With r2SCAN, we obtain for the (20-21) CuNb3Os2Sn3 surface (P-62m) a surface formation energy of 1.3 J/m².

Calculations on I2Pm2Sn (R-3m) with optB86b-vdW (remark: 4f moments left out) yield a magnetic moment per atom of 0.0 μB/atom.

With HSE06+D3, we obtain for monoclinic GaTe (C2/m) a magnetic moment per atom of 0.0 μB/atom.

Calculations on Tl2Cu2GeS4 (Ccce) with DD-RSH-CAM yield a calculated electronic band gap from the dielectric-dependent range-separated hybrid DD-RSH-CAM of 1.82 eV.

Calculations on ScHfSb (Cmcm) with r2SCAN+rVV10 yield a formation energy per atom of -0.8 eV/atom.

With PBE, we obtain for La2Ru (Fm-3m) a mass density of 7.17 g/cm³, a cohesive energy (E_coh) of 5.25 eV/atom and a Fermi-level density of states of 0.73 per eV per atom.

Calculations on SiC: 4H-SiC with 3 C, 1 P and 1 H added, and 1 Si removed, in charge state +1, structure ef56b2 with PBEsol yield an energy relative to the starting structure of 1.12 eV.

With PBE, we obtain for AcRh (Pm-3m) a formation energy per atom of -0.5 eV/atom.

With r2SCAN, we obtain for CMg2NaZr2 (P-3m1) a mass density of 3.37 g/cm³, an E_hull (compound itself excluded from the hull) of 37 meV/atom, a cohesive energy (E_coh) of 4.25 eV/atom and a Fermi-level density of states of 0.62 per eV per atom.

Calculations on the (100) surface of SrCrO4 (strontium chromate(VI)) (I4_1/amd) with HSE06, with the vacuum from r2SCAN+rVV10 yield a HSE06 ionization potential of 8.33 eV and an electron affinity χ calculated with HSE06 of 4.48 eV.

Calculations on BaN2V (P4/nmm) with r2SCAN yield a volume per atom of 15 Å³/atom.

Calculations on InSe: monolayer InSe with 1 F and 2 O added, structure eb7f5a with PBEsol yield an energy relative to the starting structure of -0.07 eV.

With r2SCAN, we obtain for the (001) surface of Mg3CuZn2As4 (Pm) a surface formation energy of 0.6 J/m².

Calculations on SiB6S4 (P-3m1) with r2SCAN yield a magnetic moment per atom of 0.0 μB/atom.

With r2SCAN, we obtain for the (110) surface of Be2SiO4 (beryllium orthosilicate) (I-42d) (a different cut) a surface formation energy of 3.3 J/m².

Calculations on O6RhScSr3 (R-3c) with r2SCAN yield a mean surface energy of the equilibrium morphology of 1.24 J/m², an area fraction of the dominant facet family in the Wulff shape of 50 %, an ECS flatness of 1, a degree of elongation of the equilibrium particle shape of 1.61, an equilibrium crystal shape (ECS) sphericity Ψ of 0.91 and a formation energy ΔE_f for a 5 nm crystallite of -2.708 eV/atom.